Calculated properties

We ran DFT-r2SCAN on CsPtUO6 (Imma) and found that its absorption cross section per particle volume (C_abs/V) for a small sphere immersed in water, 400 to 700 nm is 5.4 μm²/μm³ and its absorption cross section per particle volume (C_abs/V) for a small sphere immersed in water, 700 to 1350 nm is 4.6 μm²/μm³.
We ran r2SCAN+rVV10 on BiPtBa₂N (No. 123) and found that its absorption cross section per particle volume (C_abs/V) for a small sphere immersed in water, 400 to 700 nm is 19 μm²/μm³ and its absorption cross section per particle volume (C_abs/V) for a small sphere immersed in water, 700 to 1350 nm is 3.6 μm²/μm³.
We ran r2SCAN+rVV10 on AuRuBa₂N (No. 123) and found that its absorption cross section per particle volume (C_abs/V) for a small sphere immersed in water, 400 to 700 nm is 28 μm²/μm³ and its absorption cross section per particle volume (C_abs/V) for a small sphere immersed in water, 700 to 1350 nm is 7.4 μm²/μm³.
We ran DFT-r2SCAN on Zr6PtBi2 (P-62m) and found that its absorption cross section per particle volume (C_abs/V) for a small sphere immersed in water, 400 to 700 nm is 15 μm²/μm³ and its absorption cross section per particle volume (C_abs/V) for a small sphere immersed in water, 700 to 1350 nm is 4.3 μm²/μm³.
We ran DFT-r2SCAN on Al₄MgSr (No. 191) and found that its absorption cross section per particle volume (C_abs/V) for a small sphere immersed in water, 400 to 700 nm is 13 μm²/μm³ and its absorption cross section per particle volume (C_abs/V) for a small sphere immersed in water, 700 to 1350 nm is 5.0 μm²/μm³.
When Au₃AgPd₃ (No. 176) is calculated with DFT-r2SCAN, the absorption cross section per particle volume (C_abs/V) for a small sphere immersed in water, 400 to 700 nm is 19 μm²/μm³ and the absorption cross section per particle volume (C_abs/V) for a small sphere immersed in water, 700 to 1350 nm is 5.2 μm²/μm³.
We ran DFT-r2SCAN on Sr2ErReO6 (Fm-3m) and found that its absorption cross section per particle volume (C_abs/V) for a small sphere immersed in water, 400 to 700 nm is 0.15 μm²/μm³ and its absorption cross section per particle volume (C_abs/V) for a small sphere immersed in water, 700 to 1350 nm is 1.9 μm²/μm³.
When Al₄Pd₂Ca (No. 136) is calculated with DFT-r2SCAN, the absorption cross section per particle volume (C_abs/V) for a small sphere immersed in water, 400 to 700 nm is 17 μm²/μm³ and the absorption cross section per particle volume (C_abs/V) for a small sphere immersed in water, 700 to 1350 nm is 4.0 μm²/μm³.